AgB$_{3}$O$_{5}$ [C2, No. 5] by r2SCAN+rVV10 → formation energy per atom -2.10 eV per atom
HfTaW$_{4}$ [F$\bar{4}$3m, No. 216] by DFT-r2SCAN → formation energy per atom -0.07 eV per atom
AlNaNi$_{2}$O$_{6}$ [Cmcm, No. 63] by r2SCAN+rVV10 → formation energy per atom -1.73 eV per atom
AlH$_{2}$MnNi$_{6}$ [Fm$\bar{3}$m, No. 225] by DFT-r2SCAN → formation energy per atom -0.26 eV per atom